DFT results

At the PBEsol on r2SCAN+rVV10 geometries level, a wurtzite Al₀.₆₇Sc₀.₃₃N(0001) thin-film capacitor with its top and bottom Pt(111) electrodes shorted together (8 cation planes thick, ordered alloy with zigzag chains of the rarer cation, fcc Pt strained to fit the film, abrupt single-domain model, with Si in place of all the outermost cations at its top interface, polarized toward the top interface) (remark: not checked against measurements; an electrode reconstructed) shows a ΔΦ_Bn (top interface, vs. stoichiometric interface) of 0.21 eV.

According to TASK on r2SCAN+rVV10 geometries, a wurtzite Al₀.₆₇Sc₀.₃₃N(0001) thin-film capacitor with its top and bottom Al(111) electrodes shorted together (8 cation planes thick, ordered alloy with zigzag chains of the rarer cation, fcc Al strained to fit the film, abrupt single-domain model, with 1 N removed and 1 O added for each outermost cation at its top interface, polarized toward the top interface) (remark: not checked against measurements; an electrode reconstructed; carriers spilled into the film in r2SCAN+rVV10, so barriers and fields reflect a pinned band edge, not the interface; an electrode reconstructed in the reference capacitor) has a ΔΦ_Bn (top interface, vs. stoichiometric interface) of -1.89 eV.